Simulation summary

ordered Mg0.75Zn0.25Se (Pm-3m) was studied in PBE (remark: doubtful: the cell and its end members may not have kept one structure), where its ΔH_mix relative to MgSe (Fm-3m) and ZnSe (Fm-3m) equals 7.887 meV atom⁻¹.
A sheet of WMo2S3Se3 (Cm) (1 layer) was studied in PBE, where its harmonic mean of the directional hole effective masses equals 0.542 mₑ.
Within LDA, ordered Sn0.5Ge0.5Bi2Te4 (C2/m) is found to have an electron effective mass of 0.11 mₑ.
Within PBE, the S_Cl defect in YBi2O4Cl (P4/mmm) (1 out of 4) (remark: doubtful: the moment doesn't fit the electron count, so bands are partly filled on this k-mesh) is found to have a net spin magnetisation per cell of 0.853 μ_B and a largest single-site spin moment (m_max) of 0.428 μ_B.
A neutral O vacancy (site 1 of 4) in SrCaC2O6 (Pmc21) (40-atom cell) was studied in HSE06@PBE, where its calculated largest gap near E_F equals 4.738 eV and its calculated electronic gap between occupied and empty levels equals 4.738 eV.
Within r2SCAN, CoNi4 (C2/m) is found to have a DOS near E_F (about ±0.2 eV) of 1.100 states/eV per atom, a spin polarization around the Fermi energy of -75.18 % and a largest single-site spin moment (m_max) of 1.908 μ_B.
A sheet of Mo2S3Se (Cm) (2 layers) was studied in r2SCAN+rVV10 (remark: doubtful), where its valence band maximum below the vacuum level equals 5.88 eV.
A (11-20) film of molybdenum mononitride (thickness: approx. 7 Å) was studied in PBE, where its N(E_F) equals 0.764 states/eV per atom.